Computed values

Formula & Symmetry & System & Theory & Remark & Energy of the lowest plasmon for the best-conducting or the mean polarisation [eV] \\
\hline
Sr$_3$YO$_4$ & #12 & - & r²SCAN+rVV10, for the best-conducting or the mean polarisation & - & 2.15 \\
LaScTe$_6$ & #59 & - & r²SCAN+rVV10, for the best-conducting or the mean polarisation & above a zero of ε1 at 3.00 eV that is too damped to count & 15.98 \\
Mg$_{17}$Ga$_{12}$ & #217 & - & r²SCAN, for the best-conducting or the mean polarisation & - & 12.87 \\
La$_5$Sb$_3$ & #193 & wavelength: 555, thickness: 10 & r²SCAN, for the best-conducting or the mean polarisation & above a zero of ε1 at 0.94 eV that is too damped to count & 12.39 \\
Sr$_3$Ca$_2$ZrIr & #129 & wavelength: 633, thickness: 10 & PBEsol, for the best-conducting or the mean polarisation & above a zero of ε1 at 3.15 eV that is too damped to count & 9.54 \\
1T-TaS2 & P-3m1 & - & r²SCAN, for the best-conducting or the mean polarisation & above a zero of ε1 at 2.75 eV that is too damped to count & 21.97 \\
Li$_5$SiSb$_4$ & #83 & - & r²SCAN, for the best-conducting or the mean polarisation & - & 14.90 \\
MnTi$_2$O$_4$ spinel & - & - & r²SCAN, for the best-conducting or the mean polarisation & - & 1.50 \\
Ca$_4$Mg$_{13}$Al$_{12}$ & #217 & - & r²SCAN, for the best-conducting or the mean polarisation & - & 12.61 \\
Na$_8$CaPd & #63 & - & r²SCAN, for the best-conducting or the mean polarisation & - & 6.54 \\
CaNiH$_3$ & #221 & - & r²SCAN, for the best-conducting or the mean polarisation & - & 1.98 \\
Ba$_8$MnGe & #129 & wavelength: 555, thickness: 10 & r²SCAN, for the best-conducting or the mean polarisation & above a zero of ε1 at 0.25 eV that is too damped to count & 6.93 \\